r²SCAN+rVV10 run on bare Ru(0001), band of the antisymmetric C-H stretch of CH3 bonded to Ga (4 modes per cell) at the reacting site after the step GaMe3 → GaMe2* + Me*, 1.0 nm² cell (remark: the product may have lower forms) finished: average bond length for the stretching mode = 1.093 Å, longitudinal Cartesian force constant between the bonded atoms = 30.4 eV/Å²
r²SCAN with semicore states run on amorphous In-Zn oxide (In:Zn = 2:1), Zn atom (bonded to 4 O at 1.91 to 2.22 Å), defect-free, quenched sample 3 (remark: such values missed their lab check; a learned potential made the glass) finished: C_Q(⁶⁷Zn) = 31.5 MHz
LAK on r²SCAN geometries run on a-InGaZnO (In:Ga:Zn = 4:1:1), O atom (bonded to 3 In and 1 Ga; 2.93 Å from the defect) at an O vacancy (charge +2; the missing O was bonded to 2 In and 1 Ga; nearest metals In at 2.3 Å, Ga at 2.6 Å, In at 2.8 Å, Zn at 3.0 Å and In at 3.8 Å) (remark: such values missed their lab check; a learned potential made the glass) finished: ¹⁷O quadrupole coupling C_Q (eQV_zz/h) = 3.99 MHz
PBEsol ΔSCF on r²SCAN+rVV10 geometries run on (0001)-oriented AlN with three-quarters of a monolayer of fluorine atoms, referenced to the topmost aluminum layer, C atom (bonded to 3 H and Al, and to Al of the surface) of intact adsorbed AlMe2Cl, surface coverage 1.00 nm⁻² (remark: not checked against measurements; the slab has an unscreened polarization field; at best metastable, as a reacted form is lower; a bond of the surface opens) finished: C 1s CLS (reference: C bonded to 3 H and Al in AlMe2Cl gas) = 0.32 eV
PBEsol run on bare Mo(110), band of the antisymmetric deformation of CH3 bonded to N (the lower in wavenumber of 2 such; 2 modes per cell) at the reacting site after the step SiMe3(NMe2) → SiMe3* + NMe2*, 1.1 nm² cell (remark: not checked against measurements; the product may have lower forms) finished: IR band intensity per simulation cell (electric field along the surface normal) = 0.4 km/mol
r2SCAN run on baddeleyite-type HfO2, arsenic at an interstitial site, net charge +3 e finished: shortest As–O interatomic distance = 1.74 Å, As–O stretching force constant for the nearest O atom = 22.7 eV/Å², 2nd shortest As-O interatomic distance around As = 1.78 Å, k_stretch(As–O) for the 2nd closest O atom to As = 18.1 eV/Å², As–O distance (3rd nearest O atom) = 1.78 Å, spring constant for stretching between arsenic and the 3rd closest oxygen atom = 16.6 eV/Å²
r2SCAN run on ZrSi2 [Cmcm], freestanding 4.71 nm (010) film, [100] transport at 300 K, 31 atomic layers, two Si-terminated surfaces with an as-cut outer Si–Zr interlayer distance of 2.14 Å (remark: not checked against measurements) finished: ballistic conductance per unit width at E − E_F = -0.2 eV = 18.3 G₀/nm, ballistic conductance per unit width at E − E_F = -0.1 eV = 18.4 G₀/nm, ballistic conductance per unit width at E − E_F = +0.1 eV = 21.5 G₀/nm, ballistic conductance per unit width at E − E_F = +0.2 eV = 24.3 G₀/nm
r²SCAN+rVV10 run on low-cristobalite SiO2(101) (single-silanol coverage: 4.9 nm⁻²), band of the rock of CH3 bonded to Si (the lower in wavenumber of 2 such; one mode per cell) at the reacting site after the step O-H* + SiMe3(NEt2) → O-SiMe2(NEt2)* + CH4, in-plane cell area of 1.6 nm² (remark: such values missed their lab check in r2SCAN+rVV10; the product may have lower forms) finished: harmonic vibrational frequency = 746 cm⁻¹, harmonic freq. (deuterated, H → D) = 584 cm⁻¹
CCSD(T)//ωB97X-D3(BJ) run on the gas-phase dissociation Sn(allyl)Cl3 → SnCl3 + allyl (remark: not checked against measurements) finished: BDE at 0 K = 2.34 eV
r2SCAN run on amorphous indium-zinc oxide (1:3 In:Zn), Zn atom (bonded to 4 O; 2.99 Å from the defect) at interstitial H (charge -1; as H on metal; nearest metals Zn at 1.7 Å, Zn at 1.8 Å, Zn at 2.4 Å, Zn at 3.0 Å and Zn at 3.3 Å) (remark: such values missed their lab check; a learned potential made the glass; it may ionize in a larger cell; usually not the lowest form at this charge) finished: C_Q(⁶⁷Zn) = -22.8 MHz, electric field gradient asymmetry parameter = 0.84
LC-ωPBE-D3(BJ)/SMD//B3LYP-D4 run on Si–N bond-breaking reaction between HF and SiF3-N(SiH3)2 (silicon nitride in the cluster approximation) under aqueous conditions, 4 additional explicit H₂O, etchant at 1 mol L⁻¹, associative reaction path (remark: this method missed its lab check; rough, as its top isn't a saddle; ωB97M-V's Si-N barriers are far below those from measured etch rates) finished: activation free energy at 25 °C (largest rise from the reactants or any earlier minimum) = 36.0 kJ/mol, log10 of the pseudo-first-order Eyring rate constant per bond in s⁻¹ at 25 °C and 1 mol/L etchant = 6.5
RPBE run on Ti5Si3 [P6_3/mcm], single Si self-diffusion hop by the vacancy mechanism, jump distance 3.97 Å, fractional displacement (0.39, 0.61, 0) (remark: not checked against measurements; not relaxed in its magnetic state; another atom leaves its site on the way) finished: energy barrier E_b = 5.01 eV
ωB97X-D3(BJ) run on entrance-channel complex of the gas-phase Sn(OH)Cl + H2O → Sn(OH)2 + HCl protolysis, calculated as a singlet finished: S_rel (298 K, 1 bar, separated reactants as zero) = -130.4 J/(mol K), Hirshfeld fragment charge (first reactant) = -0.15 e
rev-vdW-DF2 on r²SCAN+rVV10 geometries run on one S atom on free-standing graphene with a V_6 pore whose 6 edge carbons are each capped by one H (remark: r2SCAN+rVV10 missed the one such barrier measured; a trap on the path costs more to leave; partly strain, at r2SCAN+rVV10's lattice constant) finished: permeation barrier across the sheet relative to the landing site = 1.13 eV
HSE06 on r²SCAN geometries run on amorphous In-Ga oxide (In:Ga = 2:1), O atom (bonded to 4 In; 2.63 Å from the defect) at an O vacancy holding one H (charge -1; as H on metal; the missing O was bonded to 4 In; nearest metals In at 2.1 Å, In at 2.2 Å, In at 2.3 Å, In at 2.4 Å and Ga at 2.7 Å) (remark: such values missed their lab check; a learned potential made the glass; it may ionize in a larger cell; metals trap two of the electrons, and in HSE06 such forms are almost never as stable as charge +1) finished: ¹⁷O quadrupole coupling C_Q (eQV_zz/h) = 2.85 MHz
RPBE ΔSCF on r²SCAN+rVV10 geometries run on structurally distorted (100)-oriented cubic TaN with a bare surface, N atom (bonded to N, and to Ta of the surface) of intact adsorbed N2, surface coverage 0.65 nm⁻² (remark: its lab check passed, but had no case like this; the thin slab distorts; the surface is metastable, as it has a lower form; the slab is probably too thin, so it may be 0.4 eV off) finished: N 1s binding energy (referenced to the Fermi level, calibrated to one measured line) = 397.94 eV, N 1s binding energy shift relative to the substrate peak = -0.51 eV
optB86b-vdW run on bilayer of MoSiGeN4 (N-Ge-N-Mo-N-Si-N from the bottom) on MoSiGeN4 (N-Si-N-Mo-N-Ge-N from the bottom) in AbBcBbA BaAcAaB stacking, stacking notation starts at the bottom, capitals mark anions (remark: not checked against measurements) finished: spacing of the atomic planes bounding the van der Waals gap = 2.809 Å, ω_shear (rigid layers) = 20.8 cm⁻¹, interlayer breathing mode of rigid layers = 31.6 cm⁻¹
binary-encounter-Bethe (BEB) theory on G0W0 levels//ωB97X-D3(BJ) run on gaseous SnH2(OMe2), name: (dimethyl ether)dihydridotin (remark: not checked against measurements) finished: total electron impact ionisation cross-section at 8 eV = 0.0460 Å², total electron impact ionisation cross-section at 10 eV = 0.871 Å², total electron impact ionisation cross-section at 12 eV = 1.99 Å², total electron impact ionisation cross-section at 15 eV = 3.66 Å², total electron impact ionisation cross-section at 20 eV = 6.67 Å², total electron impact ionisation cross-section at 30 eV = 10.6 Å²
r2SCAN run on a-InGaZnO (In:Ga:Zn = 3:1:1), O atom (bonded to 3 In and 1 Zn; 3.02 Å from the defect) at an O vacancy (charge 0; the missing O was bonded to 3 In and 1 Zn; nearest metals In at 1.8 Å, In at 2.1 Å, Zn at 2.4 Å, In at 2.4 Å and Ga at 2.9 Å) (remark: such values missed their lab check; a learned potential made the glass) finished: ¹⁷O quadrupole coupling C_Q (eQV_zz/h) = 3.20 MHz, electric field gradient asymmetry parameter = 0.61
RPBE run on GaSb [F-43m] finished: unit cell dimension a = 6.283 Å [lab value: a = 6.096 Å (300 K)]
LAK on r²SCAN geometries run on In2O3 in the amorphous phase, O atom (bonded to 3 In at 2.10 to 2.17 Å), quenched structure 7, no defects (remark: such values missed their lab check; a learned potential made the glass) finished: ¹⁷O quadrupole coupling C_Q (eQV_zz/h) = 1.75 MHz
r²SCAN with HSE06 band edges run on ordered Mg0.125Zn0.875Se [F-43m], iridium substitutional on magnesium, alloy with ordered site occupancies, growth conditions best suited to forming the defect, μ_Ir − μ_Ir(elemental) = 0 eV, μ_Mg − μ_Mg(elemental) = -2.32 eV (remark: not checked against measurements) finished: formation energy in the +3 charge state with the Fermi level at the valence band maximum = 1.06 eV, formation energy in the +2 charge state with the Fermi level at the valence band maximum = 1.03 eV, formation energy in the +1 charge state with the Fermi level at the valence band maximum = 1.43 eV, formation energy in the 0 charge state with the Fermi level at the valence band maximum = 2.36 eV, formation energy in the -1 charge state with the Fermi level at the valence band maximum = 4.67 eV, formation energy in the -3 charge state with the Fermi level at the valence band maximum = 10.26 eV
HSE06 on r²SCAN geometries run on amorphous In-Ga-Zn oxide (In:Ga:Zn = 5:1:6), Zn atom (bonded to 4 O; to 3 O without the defect; 2.46 Å from the defect) at interstitial H (charge -1; as a hydroxyl; nearest metals Zn at 2.3 Å, Zn at 2.4 Å, Zn at 2.5 Å, In at 2.9 Å and Zn at 2.9 Å) (remark: such values missed their lab check; a learned potential made the glass; it may ionize in a larger cell; metals trap two of the electrons, and in HSE06 such forms are almost never as stable as charge +1; includes a lasting rearrangement of the glass) finished: C_Q(⁶⁷Zn) = 33.0 MHz
harmonic transition-state theory on r²SCAN+rVV10//rev-vdW-DF2 run on H abstraction from HCHO* forming HCO* and H* on Ir(111) functionalized with 3.1 acac per nm², 1.61 nm² cell, acac: acetylacetonate (remark: the same calculation in rev-vdW-DF2 missed its lab check on clean surfaces' barriers; the layer rearranges into a higher form than its reference, and a lower one may exist; the layer has a lower arrangement that the search missed; the search may have missed a lower arrangement of the layer; the saddle is mainly another motion than the bond's breaking) finished: base-10 logarithm of the forward reaction rate constant in s⁻¹ at 200 °C = 12.3, base-10 logarithm of the forward reaction rate constant in s⁻¹ at 300 °C = 12.4, base-10 logarithm of the forward reaction rate constant in s⁻¹ at 400 °C = 12.4